First-principles data

Q: What does hybrid DFT (HSE06) give for H_i in a-InGaZnO4 (quench rate 270 K/ps) (168-atom sample no. 1) (remark: a learned potential made the glass; not checked against measurements; the RPA puts such levels lower in energy)?
A: The energy below the CB edge at which the formation energies of the most stable +1 site and the most stable -1 site cross (hydride only for charge -1) is -0.75 eV and the (+1/-1) charge transition level below the conduction band minimum, between the most stable site of each charge state is -0.58 eV.